r2SCAN predicts that Cu3Ni4Ti2 (P-3m1) has a Bader volume averaged over Ti sites of 9.2 Å^3, a Bader volume averaged over Ni sites of 12.9 Å^3 and a Bader volume averaged over Cu sites of 12.1 Å^3.
r2SCAN predicts that In7RhGeO8 (F-43m) has a Bader volume averaged over In sites of 17.1 Å^3, a Bader volume averaged over Rh sites of 22.1 Å^3, a Bader volume averaged over Ge sites of 7.9 Å^3 and a Bader volume averaged over O sites of 13.9 Å^3.
r2SCAN predicts that Sc6GeAs3P2 (C2/m) has a Bader volume averaged over Sc sites of 11.0 Å^3, a Bader volume averaged over Ge sites of 29.6 Å^3, a Bader volume averaged over As sites of 29.4 Å^3 and a Bader volume averaged over P sites of 28.1 Å^3.
r2SCAN+rVV10 predicts that C8H15ClN2O (P-1) has a Bader volume averaged over C sites of 9.0 Å^3, a Bader volume averaged over H sites of 6.0 Å^3, a Bader volume averaged over O sites of 13.2 Å^3, a Bader volume averaged over N sites of 11.0 Å^3 and a Bader volume averaged over Cl sites of 34.1 Å^3.
r2SCAN predicts that Ag2Mg3Ba2 (C2/m) has a Bader volume averaged over Ba sites of 31.2 Å^3, a Bader volume averaged over Mg sites of 23.0 Å^3 and a Bader volume averaged over Ag sites of 41.0 Å^3.
r2SCAN predicts that Cu4Dy4K2S9 (C2/m) has a Bader volume averaged over K sites of 20.0 Å^3, a Bader volume averaged over Dy sites of 15.3 Å^3, a Bader volume averaged over Cu sites of 13.6 Å^3 and a Bader volume averaged over S sites of 27.3 Å^3.
r2SCAN gives Mo4SiB (P4/mcc) a Bader volume averaged over Mo sites of 14.3 Å^3, a Bader volume averaged over Si sites of 12.9 Å^3 and a Bader volume averaged over B sites of 9.4 Å^3.
r2SCAN predicts that Sc2EuSe4 (Pnma) has a Bader volume averaged over Eu sites of 20.2 Å^3, a Bader volume averaged over Sc sites of 10.8 Å^3 and a Bader volume averaged over Se sites of 32.1 Å^3.
r2SCAN gives ZnIrTa (P-62m) a Bader volume averaged over Ta sites of 13.6 Å^3, a Bader volume averaged over Ir sites of 20.0 Å^3 and a Bader volume averaged over Zn sites of 12.0 Å^3.
r2SCAN+rVV10 predicts that MoTaS4 (Cm) has a Bader volume averaged over Ta sites of 12.1 Å^3, a Bader volume averaged over Mo sites of 12.9 Å^3 and a Bader volume averaged over S sites of 21.8 Å^3.
r2SCAN predicts that Fr3GeF7 (P4/mbm) has a Bader volume averaged over Fr sites of 38.9 Å^3, a Bader volume averaged over Ge sites of 5.4 Å^3 and a Bader volume averaged over F sites of 15.7 Å^3.
r2SCAN gives TiEu2SbO7 (Ima2) a Bader volume averaged over Eu sites of 15.9 Å^3, a Bader volume averaged over Ti sites of 7.0 Å^3, a Bader volume averaged over Sb sites of 9.0 Å^3 and a Bader volume averaged over O sites of 13.4 Å^3.
r2SCAN predicts that SnNb4Ta3 (P4/mmm) has a Bader volume averaged over Ta sites of 18.8 Å^3, a Bader volume averaged over Nb sites of 17.2 Å^3 and a Bader volume averaged over Sn sites of 22.3 Å^3.
r2SCAN+rVV10 gives C16H20N8O8Zn (P-1) a Bader volume averaged over Zn sites of 9.4 Å^3, a Bader volume averaged over C sites of 8.9 Å^3, a Bader volume averaged over O sites of 18.2 Å^3, a Bader volume averaged over N sites of 14.1 Å^3 and a Bader volume averaged over H sites of 3.8 Å^3.
r2SCAN predicts that MgCu6Al6 (Immm) has a Bader volume averaged over Mg sites of 6.2 Å^3, a Bader volume averaged over Cu sites of 17.5 Å^3 and a Bader volume averaged over Al sites of 11.5 Å^3.
r2SCAN gives NiPd4Ag2 (Cmmm) a Bader volume averaged over Ni sites of 10.5 Å^3, a Bader volume averaged over Pd sites of 15.5 Å^3 and a Bader volume averaged over Ag sites of 17.1 Å^3.
r2SCAN+rVV10 predicts that V(CN2)F (Cmcm) has a Bader volume averaged over V sites of 8.8 Å^3, a Bader volume averaged over C sites of 5.0 Å^3, a Bader volume averaged over N sites of 13.5 Å^3 and a Bader volume averaged over F sites of 12.4 Å^3.
r2SCAN gives Zn5Mn2 (C2/c) a Bader volume averaged over Mn sites of 13.2 Å^3 and a Bader volume averaged over Zn sites of 14.5 Å^3.
r2SCAN gives Ir3EuGe7 (R-3c) a Bader volume averaged over Eu sites of 17.1 Å^3, a Bader volume averaged over Ir sites of 20.7 Å^3 and a Bader volume averaged over Ge sites of 15.5 Å^3.
r2SCAN gives Pb2HoAl3O8 (Pn-3m) a Bader volume averaged over Pb sites of 24.8 Å^3, a Bader volume averaged over Ho sites of 13.5 Å^3, a Bader volume averaged over Al sites of 3.5 Å^3 and a Bader volume averaged over O sites of 17.0 Å^3.
r2SCAN+rVV10 gives UPd3Cs2Se6 (Fmmm) a Bader volume averaged over Cs sites of 37.4 Å^3, a Bader volume averaged over Pd sites of 21.1 Å^3, a Bader volume averaged over U sites of 20.1 Å^3 and a Bader volume averaged over Se sites of 31.2 Å^3.
r2SCAN gives Pb2IO7P (P2_1/c) a Bader volume averaged over Pb sites of 21.7 Å^3, a Bader volume averaged over P sites of 2.8 Å^3, a Bader volume averaged over I sites of 15.3 Å^3 and a Bader volume averaged over O sites of 14.9 Å^3.
r2SCAN+rVV10 predicts that Rb3BrCl6 (Pbam) has a Bader volume averaged over Rb sites of 27.6 Å^3, a Bader volume averaged over Br sites of 24.0 Å^3 and a Bader volume averaged over Cl sites of 32.4 Å^3.
r2SCAN+U predicts that V2Co2BaO8 (I4_1/acd) has a Bader volume averaged over Ba sites of 22.6 Å^3, a Bader volume averaged over Co sites of 8.9 Å^3, a Bader volume averaged over V sites of 7.4 Å^3 and a Bader volume averaged over O sites of 13.5 Å^3.
r2SCAN+rVV10 predicts that La6SiTe5 (C2/m) has a Bader volume averaged over La sites of 24.7 Å^3, a Bader volume averaged over Si sites of 37.4 Å^3 and a Bader volume averaged over Te sites of 42.9 Å^3.
r2SCAN+U predicts that Cu3SmPb2Sr2O8 (P4/mmm) has a Bader volume averaged over Sr sites of 16.5 Å^3, a Bader volume averaged over Pb sites of 22.4 Å^3, a Bader volume averaged over Sm sites of 14.2 Å^3, a Bader volume averaged over Cu sites of 11.5 Å^3 and a Bader volume averaged over O sites of 13.2 Å^3.
r2SCAN predicts that Pd8Fe2Mg (C2/m) has a Bader volume averaged over Mg sites of 5.4 Å^3, a Bader volume averaged over Fe sites of 10.7 Å^3 and a Bader volume averaged over Pd sites of 16.9 Å^3.
r2SCAN+U gives Sr3Ti2MoO9 (C2/m) a Bader volume averaged over Sr sites of 15.8 Å^3, a Bader volume averaged over Ti sites of 6.6 Å^3, a Bader volume averaged over Mo sites of 9.9 Å^3 and a Bader volume averaged over O sites of 12.6 Å^3.
r2SCAN+rVV10 gives AmH6S4O16 (P-1) a Bader volume averaged over Am sites of 22.3 Å^3, a Bader volume averaged over H sites of 1.4 Å^3, a Bader volume averaged over S sites of 3.6 Å^3 and a Bader volume averaged over O sites of 16.8 Å^3.
r2SCAN predicts that NaKS (Pnma) has a Bader volume averaged over K sites of 22.0 Å^3, a Bader volume averaged over Na sites of 10.0 Å^3 and a Bader volume averaged over S sites of 42.8 Å^3.
r2SCAN+U predicts that KLi3Cu4F12 (C2/m) has a Bader volume averaged over K sites of 15.5 Å^3, a Bader volume averaged over Li sites of 3.4 Å^3, a Bader volume averaged over Cu sites of 8.8 Å^3 and a Bader volume averaged over F sites of 13.2 Å^3.
r2SCAN predicts that KC4O2F2 (P2/c) has a Bader volume averaged over K sites of 20.3 Å^3, a Bader volume averaged over C sites of 7.5 Å^3, a Bader volume averaged over O sites of 18.7 Å^3 and a Bader volume averaged over F sites of 15.9 Å^3.